Formula; Symmetry; System; Functional; Remark; Vacuum work function [eV]; experiment
Pd2GeSi; P4/mmm; (110) surface, 4.3 Å film; GGA-PBEsol; -; 4.65; -
Ir₂Pd₃(001) slab; Immm, no. 71; t_film = 20.3 Å; GGA-PBE; -; 4.72; -
ZrTi7N4; Amm2; (010) surface, 3.5 Å film; revPBE; -; 2.99; -
tetragonal WSi₂(001) slab; -; t_film = 7.9 Å; GGA-PBE; -; 4.53; WSi2 (I4/mmm): work function = 4.62 eV
TiMoSi₄(110) slab; F222, no. 22; t_film = 4.0 Å; DFT-LDA; -; 4.61; -
BiVC₂; P3m1, no. 156; sheet, 1 ML; DFT-LDA; doubtful; 4.44; -
ZrTiGeSi3; C2; (100) surface, 4.3 Å film; DFT-LDA; -; 4.24; -
MoC; -; (11-20) film, around 7 angstroms thick, outermost carbon swapped out for germanium; r2SCAN meta-GGA; -; 4.71; -
Mn2CoNi; P4/mmm; (110) surface, 6.1 Å film; BLYP; -; 4.11; -
Ti₂GaAl(110) slab; Pmmm, no. 47; t_film = 4.6 Å; r2SCAN meta-GGA; -; 4.35; -
Ga₈Se₇S; -; neutral Ga(Se) (site 3 of 3) in a sheet, 32-atom simulation cell; PBE+D3; doubtful; 4.99; -
fcc In(001) slab; -; t_film = 12.0 Å; GGA-PBEsol; -; 3.99; In (tetragonal, In type, I4/mmm): work function = 4.08 eV
Co₂NiSi₆(100) slab; Immm, no. 71; t_film = 7.6 Å; BLYP; -; 4.50; -
CdI2-type FeBr2; P-3m1; sheet, 4 layers; rev-vdW-DF2; -; 5.42; -
TaNb₂C₃(001) slab; I4/mmm, no. 139; t_film = 13.4 Å; SCAN; -; 3.57; -
TiIrO₄(100) slab; Cmmm, no. 65; t_film = 9.6 Å; vdW-DF-cx; -; 5.94; -